Q: What does HSE06 give for the hydrogen interstitial in magnesium telluromolybdate (MgMoTeO<sub>6</sub>) (space group P2<sub>1</sub>2<sub>1</sub>2)?
A: The transition level above valence band (0/-1) is 4.00 eV and the transition level below conduction band (0/-1) is 0.19 eV.

Q: What does HSE06 give for an arsenic antisite on the copper site in CuAsO<sub>4</sub> (space group C2/m) (remark: further charges may be stable)?
A: The transition level above valence band (+2/0) is 1.29 eV and the transition level below conduction band (+2/0) is 0.86 eV.

Task: estimate the DD-RSH-CAM result for an arsenic vacancy in monoclinic silicon arsenide (crystallographic site 4i, (x, y, z) = (0.35, 0, 0.95)) (remark: further charges may be stable).
Answer: transition level above valence band (+1/0) 0.20 eV, transition level below conduction band (+1/0) 1.38 eV, transition level above valence band (0/-1) 0.59 eV and transition level below conduction band (0/-1) 0.99 eV

Task: estimate the HSE06 result for an arsenic self-interstitial in LiAsSe<sub>2</sub> (space group Cc).
Answer: transition level above valence band (+3/+1) 0.64 eV and transition level below conduction band (+3/+1) 0.64 eV

Q: What does HSE06 give for the complex formed by magnesium incorporated on the aluminum sublattice and strontium incorporated on the lanthanum sublattice in rhombohedral lanthanum aluminate (space group R-3c) (remark: a level of Mg_Al–Sr_La may be missing)?
A: The transition level above valence band (0/-2) is 0.56 eV and the transition level below conduction band (0/-2) is 4.91 eV.

Task: estimate the HSE06 result for Al on Ge's site next to Al on Ge's site in diamond-cubic Ge (space group Fd-3m).
Answer: transition level above valence band (0/-1) 0.03 eV and transition level below conduction band (0/-1) 0.72 eV

Q: What does DD-RSH-CAM give for silicon incorporated on the boron sublattice in chalcopyrite CuBSe<sub>2</sub>?
A: The transition level above valence band (+1/-1) is 1.85 eV and the transition level below conduction band (+1/-1) is 0.80 eV.

Q: What does r²SCAN with HSE06 band edges give for fluorine incorporated on the oxygen sublattice in CaNb<sub>2</sub>O<sub>4</sub> (space group Pbcm) (Wyck. 4d, x/a = 0.49, y/b = 0.64, z/c = 0.25) (remark: further charges may be stable)?
A: The transition level above valence band (+1/-1) is 0.93 eV and the transition level below conduction band (+1/-1) is 1.15 eV.